Simulation summary

Formula & Space group & System & Method & Remark & ¹⁷⁷Hf A-tensor eigenvalue of smallest magnitude [MHz] & ¹⁷⁷Hf HFC principal value A$_{ii}$ (second largest in magnitude) [MHz] & Principal component of A(¹⁷⁷Hf) with the largest absolute value [MHz] \\
\hline
monoclinic hafnium(IV) oxide & P2$_1$/c, #14 & oxygen vacancy defect complexed with tungsten at the hafnium position, charge +1, spin 1/2, on the O site with 4 Hf at a mean 2.20 Å, about C1 symmetry, nucleus: Hf with 6 O at 2.03 to 2.25 Å, 3.38 Å from the atom with the most spin & HSE & hardly checked against measurements for such a metal; the isotropic part lacks core polarization & -7.08 & -7.83 & -11.4 \\